| Formula | Case | Functional | Remark | log10 of the per-bond transition state theory rate in s⁻¹ at 80 °C in pure H2O | log10 of the per-bond transition state theory rate in s⁻¹ at 160 °C in pure H2O |
|---|---|---|---|---|---|
| Si(OH)₃–NHSi(CH₃)₃ + H2O (aqueous Si–N cleavage, SiCN cluster model) | associative pathway in pure water, 3 extra explicit H2O | r²SCAN-D4/SMD//B3LYP-D4 | this method missed its lab check; the change with temperature is unreliable; ωB97M-V's Si-N barriers are far below those from measured etch rates | 1.2 | 1.5 |